{"compound": "AuAgSb", "space_group": "P4/nmm", "method": "DFT-PBEsol", "near-Fermi-level density of states (DOS, window half-width ≈ 0.2 eV) [states/eV per atom]": 0.325}
{"compound": "Pb2RuSnO6", "space_group": "P4/mmm", "method": "DFT-PBEsol", "near-Fermi-level density of states (DOS, window half-width ≈ 0.2 eV) [states/eV per atom]": 0.378}
{"compound": "Co5Cu", "space_group": "P-3m1", "system": "-1.6% biaxial strain in the (0001) plane", "method": "DFT-PBE", "near-Fermi-level density of states (DOS, window half-width ≈ 0.2 eV) [states/eV per atom]": 1.034, "spin polarization around the Fermi energy [%]": -69.48, "largest local magnetic moment (spin contribution) [Bohr magnetons]": 1.644, "average in-plane normal stress (+ tensile, − compressive) [GPa]": -7.574}
{"compound": "Hf2Ti2CN3", "space_group": "Pmm2", "system": "+1.8% shear strain between [010] and [001]", "method": "DFT-PBE", "near-Fermi-level density of states (DOS, window half-width ≈ 0.2 eV) [states/eV per atom]": 0.369, "energy relative to the unstrained structure [meV atom⁻¹]": 1.583, "shear stress [GPa]": 2.607}
{"compound": "WMoN2", "space_group": "P6_3/mmc", "method": "DFT-PBE", "near-Fermi-level density of states (DOS, window half-width ≈ 0.2 eV) [states/eV per atom]": 0.357}
{"compound": "corundum V2O3", "space_group": "R-3c", "method": "DFT-PBEsol", "remark": "doubtful", "near-Fermi-level density of states (DOS, window half-width ≈ 0.2 eV) [states/eV per atom]": 0.304, "spin polarization around the Fermi energy [%]": 18.85}
{"compound": "Ni2Zn2SbAs", "space_group": "P4mm", "system": "-1% uniaxial strain along [001]", "method": "DFT-r2SCAN", "near-Fermi-level density of states (DOS, window half-width ≈ 0.2 eV) [states/eV per atom]": 0.385}
{"compound": "Zr6PdZn", "space_group": "Pm-3", "method": "DFT-PBE", "near-Fermi-level density of states (DOS, window half-width ≈ 0.2 eV) [states/eV per atom]": 1.301}
{"compound": "CrNbO4", "space_group": "Cmmm", "system": "+2.25% uniaxial strain along [010]", "method": "WC", "near-Fermi-level density of states (DOS, window half-width ≈ 0.2 eV) [states/eV per atom]": 0.182, "spin polarization around the Fermi energy [%]": 90.94, "largest local magnetic moment (spin contribution) [Bohr magnetons]": 2.520}
{"compound": "AuAsH4", "space_group": "Cmmm", "system": "at 4.5 GPa", "method": "optB88-vdW", "remark": "doubtful: the k-mesh, or the interpolation on it, may be too coarse", "near-Fermi-level density of states (DOS, window half-width ≈ 0.2 eV) [states/eV per atom]": 0.149}
{"compound": "Fe5Co4Pd", "space_group": "P4/mmm", "system": "-0.5% biaxial strain in the (001) plane", "method": "DFT-PBEsol", "near-Fermi-level density of states (DOS, window half-width ≈ 0.2 eV) [states/eV per atom]": 0.749, "spin polarization around the Fermi energy [%]": -63.74, "largest local magnetic moment (spin contribution) [Bohr magnetons]": 2.835, "energy relative to the unstrained structure [meV atom⁻¹]": 0.445, "average in-plane normal stress (+ tensile, − compressive) [GPa]": -1.074}
{"compound": "Fe2SeTe", "space_group": "P4mm", "method": "rev-vdW-DF2", "near-Fermi-level density of states (DOS, window half-width ≈ 0.2 eV) [states/eV per atom]": 0.784, "average v_F [10⁵ m/s]": 2.638, "spin polarization around the Fermi energy [%]": 0.91, "largest local magnetic moment (spin contribution) [Bohr magnetons]": 1.745}